DFT results

Within r2SCAN+rVV10, neutral antisite Mo on the Se sublattice (MoSe) (site 2 of 2) in W3MoS4Se2Te2 (space group P3m1) (36-atom cell) is found to have a mean outward shift of the defect site's first shell of neighbours of -0.150 Å and a largest shift of a host atom of 0.150 Å.
Neutral antisite Ca on the Pt sublattice (CaPt) in CaNiPt3O8 (calcium nickel platinum oxide) (space group R-3m) (26-atom cell) was studied in hybrid DFT (HSE06), where its mean outward shift of the defect site's first shell of neighbours equals 0.203 Å and its largest shift of a host atom equals 0.253 Å.
Neutral antisite Ag on the Cl sublattice (AgCl) (site 2 of 2) in Ag2PbSnCl6 (silver lead tin chloride) (space group R3) (30-atom cell) was studied in DFT (r2SCAN), where its mean outward shift of the defect site's first shell of neighbours equals -0.554 Å and its largest shift of a host atom equals 1.551 Å.
Within DFT (r2SCAN), a neutral Ga vacancy in Ca3GaN (space group Pm-3m) (35-atom cell) is found to have a mean outward shift of the defect site's first shell of neighbours of 0.073 Å and a largest shift of a host atom of 0.079 Å.
Within DFT (r2SCAN), a neutral vacant Mo site (VMo) in Ta2Mo2C3 (tantalum molybdenum carbide) (space group P-1) (28-atom cell) is found to have a mean outward shift of the defect site's first shell of neighbours of -0.005 Å and a largest shift of a host atom of 0.101 Å.
Within DFT (r2SCAN), neutral antisite P on the Ga sublattice (PGa) (site 1 of 5) in Ga5AlP3Sb3 (space group Pmm2) (24-atom cell) is found to have a mean outward shift of the defect site's first shell of neighbours of 0.060 Å and a largest shift of a host atom of 0.079 Å.
A neutral vacant S site (VS) in kononovite (NaMgSO4F) (32-atom cell) was studied in DFT (r2SCAN), where its mean outward shift of the defect site's first shell of neighbours equals -0.195 Å and its largest shift of a host atom equals 0.280 Å.
A neutral vacant Zr site (VZr) in intermetallic Zr2PtPdAl2 (space group P-6m2) (36-atom cell) was studied in DFT (r2SCAN), where its mean outward shift of the defect site's first shell of neighbours equals -0.116 Å and its largest shift of a host atom equals 0.404 Å.
A neutral vacant Zn site (VZn) (next to 4 Te) in HgZn4STe4 (space group Cm) (30-atom cell) was studied in DFT (r2SCAN), where its mean outward shift of the defect site's first shell of neighbours equals -0.159 Å and its largest shift of a host atom equals 0.269 Å.
Within DFT (r2SCAN), neutral antisite Se on the Sn sublattice (Se_Sn) (next to 4 S and 2 Se) in VSn3S6Se2 (space group Cm) (24-atom cell) is found to have a mean outward shift of the defect site's first shell of neighbours of -0.031 Å and a largest shift of a host atom of 0.284 Å.
Within r2SCAN+rVV10, a neutral vacant Te site (VTe) (site 2 of 2) in Ta2WSe4Te2 (space group P3m1) (36-atom cell) is found to have a mean outward shift of the defect site's first shell of neighbours of -0.249 Å and a largest shift of a host atom of 0.294 Å.
Within DFT (r2SCAN), a neutral vacant Ga site (VGa) (next to 3 N and 1 P) in Ga4Al2N3P3 (space group R3) (24-atom cell) is found to have a mean outward shift of the defect site's first shell of neighbours of 0.410 Å and a largest shift of a host atom of 0.636 Å.
Within DFT (r2SCAN), a neutral vacant Ti site (VTi) (next to 8 Ru) in intermetallic Ti5Ru8Al3 (space group P2/m) (32-atom cell) is found to have a mean outward shift of the defect site's first shell of neighbours of -0.009 Å and a largest shift of a host atom of 0.079 Å.
A neutral vacant Yb site (VYb) in anti-Th3P4-type Yb4As3 (28-atom cell) was studied in DFT (r2SCAN), where its mean outward shift of the defect site's first shell of neighbours equals -0.042 Å and its largest shift of a host atom equals 0.400 Å.
Within DFT (r2SCAN), a neutral Sr vacancy in SrCa2Pd2 (space group P4/mbm) (30-atom cell) is found to have a mean outward shift of the defect site's first shell of neighbours of 0.144 Å and a largest shift of a host atom of 0.219 Å.
Within DFT (r2SCAN), a neutral vacant Ti site (VTi) (site 2 of 3) in intermetallic Ti4Pt3 (space group R-3) (28-atom cell) is found to have a mean outward shift of the defect site's first shell of neighbours of -0.038 Å and a largest shift of a host atom of 0.187 Å.
A neutral vacant Ag site (VAg) (site 2 of 3) in intermetallic Pt2Ag3 (space group P2/m) (30-atom cell) was studied in DFT (r2SCAN), where its mean outward shift of the defect site's first shell of neighbours equals -0.052 Å and its largest shift of a host atom equals 0.220 Å.
Within DFT (r2SCAN), a neutral vacant Cu site (VCu) (site 3 of 3) in Ca2Cu4AlGe3 (calcium copper aluminum germanide) (space group P-4m2) (30-atom cell) is found to have a mean outward shift of the defect site's first shell of neighbours of -0.018 Å and a largest shift of a host atom of 0.197 Å.
A neutral O vacancy (next to 1 Mg and 3 Zn) in MgZnO2 (space group P63mc) (32-atom cell) was studied in DFT (r2SCAN), where its mean outward shift of the defect site's first shell of neighbours equals -0.106 Å and its largest shift of a host atom equals 0.155 Å.
A neutral vacant Se site (VSe) (site 2 of 3) in Mg2Cd4Se3Te3 (space group Cm) (36-atom cell) was studied in DFT (r2SCAN), where its mean outward shift of the defect site's first shell of neighbours equals -0.172 Å and its largest shift of a host atom equals 0.838 Å.
A neutral vacant Cd site (VCd) (site 2 of 2) in Cd2HgSe3 (cadmium mercury selenide) (space group R3) (24-atom cell) was studied in DFT (r2SCAN), where its mean outward shift of the defect site's first shell of neighbours equals -0.146 Å and its largest shift of a host atom equals 0.166 Å.
Neutral antisite Cr on the Ni sublattice (CrNi) (site 1 of 5) in intermetallic CrNi14Cu (space group P4/mmm) (32-atom cell) was studied in DFT (PBEsol) (remark: doubtful), where its mean outward shift of the defect site's first shell of neighbours equals -0.012 Å and its largest shift of a host atom equals 0.020 Å.
Within DFT (r2SCAN), a neutral vacant Na site (VNa) in NaGaAs (sodium gallium arsenide) (space group C2/m) (36-atom cell) is found to have a mean outward shift of the defect site's first shell of neighbours of 0.027 Å and a largest shift of a host atom of 0.132 Å.
Neutral antisite Se on the B sublattice (SeB) in BPSe4 (space group I-4) (30-atom cell) was studied in DFT (r2SCAN), where its mean outward shift of the defect site's first shell of neighbours equals 0.498 Å and its largest shift of a host atom equals 0.558 Å.